Calculated properties

amorphous 2:3:1 indium-gallium-zinc oxide, O atom (neighbours Ga at 1.85 Å (which has 4 O), In at 2.09 Å (5 O), In at 2.14 Å (4 O); 2.57 Å from the defect) at an O vacancy (charge +2; the missing O was bonded to 3 In; nearest metals In at 2.2 Å, In at 2.4 Å, In at 2.7 Å, Ga at 2.8 Å and Zn at 3.3 Å), 1 eV line broadening, absolute energy scale set by the measured peak of ZnO | LAK with a full core hole on r2SCAN geometries (remark: such values missed their lab check; a learned potential made the glass) | onset of the O K-edge absorption (where the cross-section reaches 0.25 Mb): 531.85 eV | centroid of the O K-edge absorption (over 528 to 548 eV): 538.24 eV | peak energy of the O K-edge absorption (1st of 4 peaks): 532.9 eV | peak energy of the O K-edge absorption (2nd of 4 peaks): 535.0 eV | peak energy of the O K-edge absorption (3rd of 4 peaks): 536.9 eV | peak energy of the O K-edge absorption (4th of 4 peaks): 540.4 eV
reaction Ir(EtCp)(chd)* → Ir(EtCp)* + chd* on Ir(100), chd: 1,3-cyclohexadiene | r2SCAN+rVV10//rev-vdW-DF2 (remark: this method puts whole depositions too far uphill; an adsorbed state has a lower form, perhaps behind a barrier) | reaction energy (each species adsorbed separately): -4.61 eV
amorphous 1:1:4 indium-gallium-zinc oxide, O vacancy holding one H (charge -1; with two electrons trapped on metals) | r2SCAN meta-GGA (remark: not checked against measurements; a learned potential made the glass; with the core hole its sign may differ; most sites may ionize in a larger cell; some sites include a lasting rearrangement of the glass; most sites are probably less stable than at charge +1) | scatter (1σ) of the initial-state O 1s binding-energy shift (among 22 sites, each averaged over the O within 4 Å of the defect, relative to the same atoms without it): 0.07 eV
anatase TiO₂ (I41/amd) containing 1.8×10²¹ cm⁻³ substitutional W on Ti sites (6.25% site fraction), periodically doped with neutral impurities, r2SCAN cell parameters from before doping, excluding SOC | r2SCAN meta-GGA (remark: not checked against measurements) | Fermi level above the conduction band edge (undoped host with as many electrons in rigid bands): 0.611 eV | density of states at the Fermi level (undoped host with as many electrons in rigid bands): 1.5e+22 per eV per cm³
GaAs (space group F-43m, cubic), interstitial lithium at the 30° Shockley partial with an arsenic core, Burgers vector 1/6⟨112⟩, line along ⟨110⟩, glide plane (111), core structure: glide set, with its core atoms paired along the line, one defect per 16.0 Å of line | dielectric-dependent r2SCAN hybrid on r2SCAN geometries (remark: the same calculation in r2SCAN missed its lab check in Si; includes the potential of a charged line, which depends on the cell) | binding energy to the dislocation (positive if they attract, Fermi level at mid-gap, charge -1 at the core and +1 in the bulk): 0.61 eV
MgZnO₂ (space group Pmc2₁, orthorhombic), Li replacing Zn, chemically ordered alloy | DD-RSH-CAM (remark: a further charge may be stable; this method missed its lab check) | highest stable charge: 1 e | lowest stable charge: -1 e
single P adatom on unpassivated Ti-terminated TiN(111) | rev-vdW-DF2 (remark: the program warned about an electronic state) | distance to the nearest Ti atom (at the easiest hop's saddle): 2.45 Å | height above the clean surface's outermost atom (at the easiest hop's saddle): 1.80 Å | Bader charge (at the easiest hop's saddle): -1.18 e | magnitude of its Hirshfeld spin moment (at the easiest hop's saddle): 0.00 μB
hafnon (HfSiO₄), Y replacing Hf complexed with N replacing O, q = 0, S = 1, approx. Cs point group | r2SCAN on HSE06 geometries (remark: such values missed their lab check; not corrected for spin contamination) | zero-field splitting D (spin-spin part only): 44505 MHz | size of the zero-field splitting E (spin-spin part only): 237 MHz
normal Si-N bond close to the Si(001)/Si₃N₄ interface, 0.5 Å into the Si from interface 1, total charge 0, reaction: among the atoms of Si-N + HF, a step that breaks F-H and forms Si-F and N-H | r2SCAN + harmonic transition-state theory (remark: one path at one site in one model; a more direct path may be much lower; only H's modes are counted, with one too many at the saddle; no tunnelling; not checked against measurements) | kinetic isotope effect on the forward rate, hydrogen over deuterium (at 125 °C): 1.6 | kinetic isotope effect on the forward rate, hydrogen over deuterium (at 400 °C): 1.3 | kinetic isotope effect on the reverse rate, hydrogen over deuterium (at 125 °C): 2.2 | kinetic isotope effect on the reverse rate, hydrogen over deuterium (at 400 °C): 1.5
4H-SiC (space group P63mc), vanadium (V, which isn't a vacancy) on Si's site next to interstitial F, in its lowest form at each charge | HSE06 hybrid DFT (remark: not checked against measurements) | change in formation energy at a hydrostatic volume change of -1.5% (charge -1, Fermi level at the valence band top): 270 meV | change in formation energy at a hydrostatic volume change of +1.5% (charge -1, Fermi level at the valence band top): -262 meV | change in formation energy at -2% biaxial strain in the (001) plane (charge -1, Fermi level at the valence band top): 565 meV | change in formation energy at +2% biaxial strain in the (001) plane (charge -1, Fermi level at the valence band top): -747 meV | change in formation energy at -1% strain under uniaxial stress along [100] in the most favourable orientation (charge -1, Fermi level at the valence band top): 38 meV | change in formation energy at +1% strain under uniaxial stress along [100] in the most favourable orientation (charge -1, Fermi level at the valence band top): -178 meV
Cl_O-doped TiO₂ anatase (I41/amd) at 1.56% O-site occupancy (9.1×10^20 cm^-3), periodic neutral dopants, r2SCAN lattice of the undoped material, dopant site symmetry m, SOC not included | TASK on r2SCAN geometries (remark: not checked against measurements; another form is close in energy, and other methods may prefer it) | Fermi level above the conduction band edge (undoped host with as many electrons in jellium): 0.303 eV
loss of one I atom from adsorbed SiBr₂I₂ to the surface, forming SiBr₂I* and I*, on Si-terminated Mo₅Si₃(110) | optB88-vdW//rev-vdW-DF2 (remark: the same calculation in rev-vdW-DF2 missed its lab check; a much lower path may exist; DFT didn't follow the whole path) | activation barrier from the adsorbed reactant: 1.56 eV | energy of the transition state relative to the gas-phase reactant: -0.88 eV